First-principles data

crystal	case	functional	remark	ΔE$_{TS}$ (vs. separated reactants) [eV]	activation barrier from the adsorbed state [eV]
a-SiO$_{2}$ with an OH site density of 4.1 sites/nm²	reaction O-H* + Hf(NMe2)4 → O-Hf(NMe2)3* + HNMe2 (Hf(NMe2)4 = tetrakis(dimethylamido)hafnium) at a full inhibitor layer of 1,2,4-triazole (bound by triazole + OH* → C2H2N3* + H2O; 3.4 per nm²), surface cell area 1.45 nm²	HSE06-D3(BJ)//r2SCAN+rVV10	not checked against measurements; a higher saddle may lie on the way; an unconfirmed saddle; one patch of a glass that a learned potential made; the slab has a lower form	0.04	1.02